Simulation summary

1. HfZr₂Ti₃H₆ [Pm, No. 6]: r2SCAN (remark: doubtful: it includes the strain energy of another functional's geometry) alloy formation enthalpy from the Pm parent compounds ZrTiH₂ and HfTiH₂ 1.344 meV per atom